H_i in a-InGaZnO4 (quench rate 270 K/ps) (mean over sites, Fermi level at the conduction band minimum, against ½H2) was studied in DFT-r2SCAN (remark: a learned potential made the glass; not checked against measurements; some of its traps are shallow in r2SCAN, and may ionise in a larger cell), where its formation energy (charge -1) equals 0.60 eV.
Within optB86b-vdW on r2SCAN geometries, Sc-site Zn in scandium trialuminide (Al3Sc) [Pm-3m, no. 221] (rich limits set by the pure elements or spontaneous vacancies, ignoring other compounds) (remark: not checked against measurements) is found to have a solution energy (Al-rich, Zn from bulk Zn) of 0.81 eV and a solution energy (Sc-rich, Zn from bulk Zn) of 2.73 eV.
O-site N in monoclinic gallium oxide (charge +2, spin 1/2, on the O site with 3 Ga at a mean 1.91 Å, about C1 symmetry, nucleus: Ga with 5 O at 1.92 to 2.09 Å and 1 N at 2.10 Å, 2.1 Å from the atom with the most spin) was studied in PBEsol on HSE06 geometries (remark: the isotropic part lacks core polarization), where its isotropic ⁶⁹Ga hyperfine coupling a equals -46.9 MHz and its axial ⁶⁹Ga hyperfine coupling b (A∥ = a + 2b) equals 2.06 MHz.
F interstitial at the (a+c)-type threading dislocation of mixed character in gallium nitride (GaN) [P63mc, no. 186] (Burgers vector 1/3⟨11-23⟩, line along [0001], glide plane (1-100), lowest core structure found, one defect per 10.4 Å of line) was studied in HSE06 on r2SCAN geometries (remark: the same calculation in r2SCAN missed its lab check in Si; the core shifts or is rebuilt, so it depends on the defects' spacing; may not be converged with the cell's size; the clean core glided as it trapped holes), where its binding energy to the dislocation (positive if they attract, Fermi level 1 eV above the valence band) equals 5.06 eV and its binding energy to the dislocation (positive if they attract, Fermi level 2.79 eV above the valence band) equals 3.29 eV.
The reaction O-[C4H12NSi]* + Hf(NEtMe)4 → O-Hf(NEtMe)3* + [C4H12NSi]NEtMe (Hf(NEtMe)4 = tetrakis(ethylmethylamido)hafnium) at a full inhibitor layer of bis(dimethylamino)dimethylsilane (bound by SiMe2(NMe2)2 + H* → SiC4H12N* + C2H7N; 2.1 per nm²), less one molecule per cell, on non-crystalline SiO2 with 4.1 surface OH groups per square nanometer (1.45 nm² cell) was studied in r2SCAN+rVV10 (remark: one patch of a glass that a learned potential made; the reference layer relaxed to a lower form; the slab has a lower form), where its Bader charge of the reacting O atom at the transition state equals -1.68 e, its Bader charge of the reacting Si atom at the transition state equals 3.04 e, its Bader charge of the reacting Hf atom at the transition state equals 2.46 e and its Bader charge of the reacting N atom at the transition state equals -1.23 e.
Within DFT-HSE06, an oxygen divacancy in rhombohedral lanthanum aluminate (in its lowest form at each charge) (remark: rough, as the host's stress is far from linear; the supercell may bias an open shell's anisotropy; not checked against measurements) is found to have a change in formation energy at a hydrostatic volume change of -1.5% (charge +1, Fermi level at the valence band top) of -28 meV, a change in formation energy at a hydrostatic volume change of +1.5% (charge +1, Fermi level at the valence band top) of 15 meV, a change in formation energy at +2% biaxial strain in the (001) plane (charge +1, Fermi level at the valence band top) of 72 meV, a change in formation energy at -1% strain under uniaxial stress along [100] in the most favourable orientation (charge +1, Fermi level at the valence band top) of 63 meV and a change in formation energy at +1% strain under uniaxial stress along [100] in the most favourable orientation (charge +1, Fermi level at the valence band top) of 36 meV.
Within r2SCAN-D4//ωB97X-D3(BJ), the gas-phase dissociative ionization e⁻ + Ir(NMe2) → Ir + NMe2⁺ + 2 e⁻ (remark: not checked against measurements; a ground state's spin is unsure; the ion is taken intact, though it has a lower isomer) is found to have a thermochemical threshold energy at 0 K of 11.55 eV.
Within r2SCAN-D4//ωB97X-D3(BJ), the gas-phase dissociative ionization e⁻ + NiOF → NiO⁺ + F + 2 e⁻ (remark: not checked against measurements) is found to have a thermochemical threshold energy at 0 K of 13.99 eV.
Within r2SCAN+rVV10, defect pyrochlore KTaO3 (stress-free, space group Fd-3m) (remark: not checked against measurements; the defect-pyrochlore cell's phonons weren't tested) is found to have a shortest lattice constant of 10.552 Å, a middle lattice constant of 10.552 Å, a longest lattice constant of 10.552 Å, a volume per formula unit of 73.44 Å³ and a largest displacement from an ideal site of 0.01 Å.
Within RPBE ΔSCF on r2SCAN+rVV10 geometries, an F atom (in F4Mo; bonded to Mo, and to Mo of the surface; one of 3 alike) of reacted MoF6 (split into F4Mo (on Mo) and 2 × F (on Mo)) on bare Mo(110) (coverage 0.89 per nm²) (remark: not checked against measurements; other products may be lower) is found to have a core-level F 1s binding-energy shift (relative to F bonded to Mo in gaseous MoF6, after adding the adsorbate-free surface's work function) of -4.02 eV.
Within r2SCAN ΔSCF on r2SCAN+rVV10 geometries, a C atom (in C2H6N; bonded to 3 H and N; one of 2 alike) of the adsorbed product of the step SiMe3(NMe2) → SiMe3* + NMe2* on pristine MgO(100) (coverage 0.71 per nm²) (remark: not checked against measurements; the product may have lower forms) is found to have a core-level C 1s binding-energy shift (relative to C bonded to 3 H and N in gaseous SiMe3(NMe2)) of -2.23 eV, an initial-state part of the C 1s shift (relative to C bonded to 3 H and N in gaseous SiMe3(NMe2)) of -1.10 eV and a final-state (screening) part of the C 1s shift (relative to C bonded to 3 H and N in gaseous SiMe3(NMe2)) of -1.13 eV.
the wet chemical oxidation of the Ge-Te bond in GeTe (cluster model GeH2(OH)-TeGeH3) by aqueous Br2 (3 further explicit waters, etchant at 1 mol/L, multistep oxidation) was studied in ωB97M-V/SMD//B3LYP-D4 (remark: this method missed its lab check; rough, as its top isn't a saddle), where its Gibbs energy barrier at 25 °C (largest rise from the reactants or any minimum reached first) equals 42.5 kJ/mol and its log10 of the Eyring rate per bond in s⁻¹ (25 °C, 1 mol/L of etchant) equals 5.3.
Within DFT-r2SCAN, AlB2-type CaGa2 [P6/mmm, no. 191] (r2SCAN structure) (remark: the lattice has imaginary phonons at 295 K in one or more functionals) is found to have a mean Fermi velocity of 6.73 ×10⁵ m/s.
anatase-type TiO2 containing 1 interstitial Li and 1 Ti-site La for every 8 formula units (lowest arrangement found, stress-free, space group P1, the ideal anatase cell's axes a ≤ b) was studied in PBEsol on r2SCAN+rVV10 geometries (remark: not checked against measurements), where its mean Born effective charge of La along a equals 3.92 e, its mean Born effective charge of La along b equals 4.40 e, its mean Born effective charge of La along c equals 4.94 e, its mean Born effective charge of Ti along a equals 6.03 e, its mean Born effective charge of Ti along b equals 5.95 e and its mean Born effective charge of Ti along c equals 5.30 e.
electron attachment to an isolated Hf(NCO)4 molecule with dissociation into neutral Hf(NCO)3 and the NCO⁻ anion was studied in B2GP-PLYP-D3(BJ)//ωB97X-D3(BJ) (remark: not checked against measurements), where its thermochemical threshold energy at 0 K equals 2.13 eV.
Within optB88-vdW//rev-vdW-DF2, the reaction Mo((CH3)3CN)2(HN(CH3)2)(NH2)* → Mo((CH3)3CN)2(NH2)* + HN(CH3)2* on Mo/N-terminated β-Mo2N(001) (remark: this method puts whole depositions too far uphill; the program warned about an electronic state) is found to have a reaction energy (each species adsorbed separately) of -0.57 eV.
Within r2SCAN+rVV10, one Cu atom adsorbed on the Ta(110) slab with an applied equibiaxial tensile strain of 1.5% (remark: this method missed its lab check on metal adatoms) is found to have an adsorption energy from the free atom (negative if bound) of -4.096 eV.
Within DFT-PBEsol, the C11b WSi2 (112)[1-10] symmetric tilt grain boundary (remark: not checked against measurements) is found to have a work of separation of 3.80 J/m².
Within ωB97M-V//ωB97X-D3(BJ), the gas-phase ion-pair formation e⁻ + SiHEt3 → SiEt3⁺ + H⁻ + e⁻ (remark: not checked against measurements) is found to have a thermochemical threshold energy at 0 K of 9.13 eV.
Within HSE06-D3(BJ)//r2SCAN+rVV10, the reaction Si-H* + MoCl5 → Si-MoCl4* + HCl on Si(100) (2×1) reconstructed surface with every dimer atom capped by one H (1.18 nm² cell) (remark: r2SCAN+rVV10 missed its lab check on barriers) is found to have an activation barrier (from the adsorbed state) of 0.67 eV and a transition-state energy (relative to the separated reactants) of -0.33 eV.
tetragonal P42/nmc Hf0.5Zr0.5O2 (clamped to the polar phase's (011) plane at -1% biaxial strain, in its own lowest orientation, one quasi-random Hf16Zr16O64 cell) was studied in DFT (LDA) (remark: the same calculation in r2SCAN+rVV10 missed its lab check; functionals disagree widely), where its mean static permittivity (at fixed strain) equals 52.0, its static permittivity normal to the film (at fixed strain, with its fourfold axis in the film's plane) equals 89.5, its lowest principal static permittivity (at fixed strain) equals 19.0, its middle principal static permittivity (at fixed strain) equals 47.5 and its highest principal static permittivity (at fixed strain) equals 89.5.
SiH2I2 adsorbate on a clean TiO2(101) substrate (anatase phase) (coverage 0.86 per nm², intact) was studied in r2SCAN+rVV10 (remark: at best metastable, as a reacted form is lower in r2SCAN+rVV10), where its deformation energy of the surface equals 0.05 eV, its deformation energy of the adsorbate equals 0.01 eV, its interaction energy of the deformed adsorbate and surface equals -0.95 eV, its nonlocal dispersion term of the adsorption energy equals -0.43 eV, its zero-point energy change on adsorption equals 0.01 eV and its highest harmonic wavenumber of the adsorbate equals 2284 cm-1.
The reaction BH3(g) → BH2* + H* (dissociative adsorption) at two neighbouring atoms of a step's edge (bare C and bare C) on stepped 4H-SiC(0001) surface with bilayer steps, H-terminated except at the reaction site (2.62 nm² cell) was studied in r2SCAN+rVV10, where its length of the new B-C bond in the product equals 1.55 Å and its length of the new H-C bond in the product equals 1.10 Å.
Within PBEsol ΔSCF on HSE06 geometries, an O atom (bonded to 2 Si at 1.63 to 1.64 Å with an angle of 134°; 5.4 Å into the amorphous SiO2 from the interface at the C face (000-1) of 4H-SiC) in a stack of SiO2/4H-SiC (polar faces, model 4) (remark: atoms' shifts narrowly missed their lab check; one small model of the interface) is found to have a core-level O 1s binding-energy shift (relative to the mean line inside the amorphous SiO2) of 0.07 eV, an initial-state part of the O 1s shift (relative to the mean line inside the amorphous SiO2) of 0.05 eV and a final-state (screening) part of the O 1s shift (relative to the mean line inside the amorphous SiO2) of 0.02 eV.
Ge–H cleavage of GeH(GeH3)2-H by OH⁻ (germanium cluster model, aqueous) (no further explicit waters, etchant at 1 mol/L, direct path with no adduct) was studied in ωB97M-V/C-PCM//B3LYP-D4 (remark: this method missed its lab check; no saddle was found, so a constrained structure stands in for it; with so few waters the separated reactants lie too high, so the etchant seems too reactive), where its Gibbs energy of the first transition state relative to the separated reactants (Ge-O forms and Ge-H breaks, 25 °C) equals 46.6 kJ/mol.
the gas-phase reaction SnCl3(NC4H8) → SnCl3 + NC4H8 (NC4H8: pyrrolidino) was studied in a collision-limit estimate on ωB97M-V//PBE0-D3(BJ) (remark: not checked against measurements), where its log10 of an upper bound on the high-pressure rate constant in s⁻¹ (200 °C) equals -6.8, its log10 of an upper bound on the high-pressure rate constant in s⁻¹ (300 °C) equals -2.1 and its log10 of an upper bound on the high-pressure rate constant in s⁻¹ (400 °C) equals 1.1.
Within optB88-vdW//r2SCAN+rVV10, the reaction F* + HfCl4 → Cl* + HfFCl3 on F-covered TiN(111) with all sites of the next N plane occupied by F (0.93 nm² cell) (remark: not checked against measurements) is found to have a reaction energy (from the separated reactants to the adsorbed products) of -0.70 eV, a reaction energy (from the separated reactants to the separated products) of -0.30 eV and a desorption energy of the gaseous product of 0.40 eV.
Within r2SCAN+rVV10, the reaction [C6H13S]* + HfCp(NMe2)3 → NMe2* + [C6H13S]Hf(C5H5)(NMe2)2 (HfCp(NMe2)3 = (cyclopentadienyl)tris(dimethylamido)hafnium) at a full inhibitor layer of hexanethiol (bound by HexSH → C6H13S* + ½ H2; 6.1 per nm²) on clean W(110) surface (1.48 nm² cell) (remark: not checked against measurements; from a constrained structure, not a true saddle) is found to have a transition-state energy (relative to the separated reactants) of 13.58 eV and an activation barrier (from the adsorbed state) of 14.02 eV.
A B atom (bonded to 4 H and B) of intact adsorbed B2H6 on bare, unpassivated NiSi(010) (space group No. 62, Pnma setting, b shortest) (coverage 0.89 per nm²) was studied in r2SCAN on r2SCAN+rVV10 geometries (remark: the thin slab distorts; the surface is metastable, as it has a lower form; at best metastable, as a reacted form is lower; a bond of the surface opens), where its Bader charge of B (ground state) equals 1.79 e, its Bader charge of B (with the core hole, counting its charge) equals -0.22 e and its adsorbate's gain of Bader electrons with the core hole (which overstates the charge transfer) equals 0.80.
Within DFT-PBEsol, the perovskite polymorph of NdLuO3 (stress-free, space group Pnma, pseudocubic axes a ≤ b ≤ c) (remark: not checked against measurements) is found to have a mean bond angle at the anions that join octahedra of 140.2 degrees and a largest deviation of a cell angle from 90° of 2.5 degrees.
the aqueous cleavage of the Si-Si bond of SiH(OH)-Si on an edge of a ten-atom cage cut from silicon and capped with H, as on a (100) face (a cluster model of silicon) by OH⁻ (3 further explicit waters, etchant at 1 mol/L, associative path) was studied in LC-ωPBE-D3(BJ)/SMD//B3LYP-D4 (remark: this method missed its lab check), where its Gibbs energy of the product complex relative to the separated reactants (25 °C) equals -65.1 kJ/mol.
Within HSE06 on r2SCAN+rVV10 geometries, wurtzite GaN with Dy on 8.33% of the cation sites (stress-free, one quasi-random Ga44Dy4N48 cell, uniform polarization reversal through the layered hexagonal structure) (remark: 4f levels left out) is found to have a computed band gap (at the transition state) of 2.5 eV.